[r²SCAN+SOC] EuMn2P2 (P-3m1): DOS within ~0.2 eV of EF = 0.875 states/eV per atom, highest spin moment of any atom = 6.341 Bohr magnetons, maximum on-site orbital magnetic moment (absolute value) = 0.361 Bohr magnetons
[PBEsol+SOC] Sb3Se2 (R-3m, No. 166): DOS within ~0.2 eV of EF = 0.592 states/eV per atom
[DFT (LDA)] CaGa3Ge (Cm, No. 8): DOS within ~0.2 eV of EF = 0.287 states/eV per atom
[DFT (PBEsol)] YPdAs (P63mc): DOS within ~0.2 eV of EF = 0.183 states/eV per atom, Voigt–Reuss–Hill shear modulus = 47.26 GPa, Young's modulus (Voigt–Reuss–Hill average) = 124.3 GPa, second-order elastic constant C11 = 210.6 GPa, second-order elastic constant C12 = 124.8 GPa, second-order elastic constant C13 = 66.72 GPa
[GFN1-xTB (tight binding)] TiNbSe4 (P2/m), -2% biaxial strain in the (001) plane (remark: doubtful: the cell isn't fully relaxed): DOS within ~0.2 eV of EF = 1.503 states/eV per atom, E_strain = 19.68 meV per atom, mean in-plane stress σ∥ (positive = tensile) = 3.742 GPa
[AM05] WRu2Ni (I4/mmm, No. 139): DOS within ~0.2 eV of EF = 1.043 states/eV per atom, mean Fermi speed = 4.002 10⁵ m/s
[OFR2] Zr2AuAs4 (P-4m2): DOS within ~0.2 eV of EF = 0.230 states/eV per atom
[OFR2] MgTiCuZn (F-43m, No. 216), +2% isotropic strain within the (110) plane: DOS within ~0.2 eV of EF = 0.532 states/eV per atom, mean Fermi speed = 4.137 10⁵ m/s
[DFT (LDA)] Ti2ZnN (P63/mmc, No. 194): DOS within ~0.2 eV of EF = 0.545 states/eV per atom
[DFT (PBEsol)] Hf2Ti2CN3 (Pmmm, No. 47): DOS within ~0.2 eV of EF = 0.339 states/eV per atom, Voigt–Reuss–Hill shear modulus = 188.7 GPa, Young's modulus (Voigt–Reuss–Hill average) = 460.9 GPa, Hill-averaged Poisson ratio = 0.222, aggregate compressional wave velocity VP = 7.303 km s⁻¹, polycrystalline transverse sound velocity = 4.367 km s⁻¹
[DFT (PBEsol)] WC-type MoP: DOS within ~0.2 eV of EF = 0.387 states/eV per atom, mean Fermi speed = 6.276 10⁵ m/s, Drude plasma energy ħω_p averaged over directions = 5.527 eV, ħω_p,ab = 5.229 eV, intraband plasma energy for polarisation parallel to the c axis = 6.081 eV, direction-averaged ρλ = 11.12 10⁻¹⁶ Ω m²
[DFT (LDA)] CoTeI (Pmmn, No. 59), uniaxial strain ε = +2.4% along [100]: DOS within ~0.2 eV of EF = 0.489 states/eV per atom, E_strain = 5.414 meV per atom, uniaxial stress (tension positive) = 2.875 GPa
[DFT (LDA)] ordered Na0.5Li0.5Se (P-6m2, No. 187): DOS within ~0.2 eV of EF = 0.384 states/eV per atom, mean Fermi speed = 5.934 10⁵ m/s, Voigt–Reuss–Hill shear modulus = 8.70 GPa, Young's modulus (Voigt–Reuss–Hill average) = 24.19 GPa, second-order elastic constant C11 = 44.07 GPa, second-order elastic constant C12 = 32.07 GPa
[mTASK] Zr2RuN3 (P-3m1, No. 164): DOS within ~0.2 eV of EF = 0.328 states/eV per atom
[DFT (r2SCAN)] CaSc2AlO (P4/mmm): DOS within ~0.2 eV of EF = 0.499 states/eV per atom, Drude plasma energy ħω_p averaged over directions = 2.906 eV, ħω_p,ab = 3.026 eV, intraband plasma energy for polarisation parallel to the c axis = 2.651 eV, direction-averaged ρλ = 20.27 10⁻¹⁶ Ω m², basal-plane resistivity scaling figure of merit (ρ0λ) = 18.12 10⁻¹⁶ Ω m²
[DFT (r2SCAN)] BaPt2As (I-42d), at 1 GPa (remark: doubtful): DOS within ~0.2 eV of EF = 0.270 states/eV per atom
[AM05] Sr2FeAgO6 (R-3, No. 148): DOS within ~0.2 eV of EF = 0.388 states/eV per atom, spin polarization near EF = -15.47 %, highest spin moment of any atom = 2.466 Bohr magnetons
[DFT (PBEsol)] NaCl-type LaO, -1.5% isotropic strain within the (001) plane: DOS within ~0.2 eV of EF = 0.484 states/eV per atom, mean Fermi speed = 7.206 10⁵ m/s, Drude plasma energy ħω_p averaged over directions = 6.836 eV, ħω_p,ab = 6.878 eV, intraband plasma energy for polarisation parallel to the c axis = 6.751 eV, direction-averaged ρλ = 8.401 10⁻¹⁶ Ω m²
[hybrid DFT (HSE06)] NbTiCN (R3m, No. 160): DOS within ~0.2 eV of EF = 0.273 states/eV per atom, mean Fermi speed = 7.601 10⁵ m/s
[r²SCAN+SOC] TiIr7 (Fm-3m), +2% biaxial strain in the (001) plane, other dimensions held: DOS within ~0.2 eV of EF = 0.670 states/eV per atom, E_strain = 26.79 meV per atom, mean in-plane stress σ∥ (positive = tensile) = 14.31 GPa
[hybrid DFT (HSE06)] Ca2Au3Ga (Pmm2, No. 25): DOS within ~0.2 eV of EF = 0.411 states/eV per atom, Voigt–Reuss–Hill shear modulus = 19.83 GPa, Young's modulus (Voigt–Reuss–Hill average) = 53.53 GPa, Hill-averaged Poisson ratio = 0.350, aggregate compressional wave velocity VP = 3.091 km s⁻¹, polycrystalline transverse sound velocity = 1.486 km s⁻¹
[LDA+SOC] Ag2Cu (P63/mmc, No. 194): DOS within ~0.2 eV of EF = 0.282 states/eV per atom
[DFT (PBEsol)] TaTiZn4 (Pmmm, No. 47): DOS within ~0.2 eV of EF = 0.638 states/eV per atom, Voigt–Reuss–Hill shear modulus = 90.86 GPa, Young's modulus (Voigt–Reuss–Hill average) = 224.3 GPa, Drude plasma energy ħω_p averaged over directions = 3.225 eV, direction-averaged ρλ = 15.53 10⁻¹⁶ Ω m², Hill-averaged Poisson ratio = 0.234
[hybrid DFT (HSE06)] YMgAl (Imma, No. 74), constrained to the CaMgAl lattice: DOS within ~0.2 eV of EF = 0.624 states/eV per atom
[hybrid DFT (HSE06)] AgIn (C2/m, No. 12): DOS within ~0.2 eV of EF = 0.274 states/eV per atom, mean Fermi speed = 13.73 10⁵ m/s
[DFT (r2SCAN)] LaPd2As2 (I4/mmm, No. 139), constrained to the CaPd2As2 lattice: DOS within ~0.2 eV of EF = 0.296 states/eV per atom
[r²SCAN+rVV10] Au3Ag2 (C2/m), at 8 GPa: DOS within ~0.2 eV of EF = 0.241 states/eV per atom
[optB88-vdW] Y2OsAgC (P4/mmm, No. 123): DOS within ~0.2 eV of EF = 0.433 states/eV per atom
[MS-B86bl] cubic ZrPt3, +0.75% isotropic strain within the (001) plane: DOS within ~0.2 eV of EF = 0.124 states/eV per atom, E_strain = 2.068 meV per atom, mean in-plane stress σ∥ (positive = tensile) = 2.729 GPa
[DFT (r2SCAN)] ScRhNiZn (F-43m, No. 216) (remark: doubtful: the average over energy may be far from the value at the Fermi level itself, and can even change the other way): DOS within ~0.2 eV of EF = 0.515 states/eV per atom
[DFT (LDA)] ordered Mg0.5Hg0.5S (I41/amd, No. 141): DOS within ~0.2 eV of EF = 0.133 states/eV per atom
[r²SCAN+SOC] V4ZnC2Sb (P-6m2): DOS within ~0.2 eV of EF = 0.778 states/eV per atom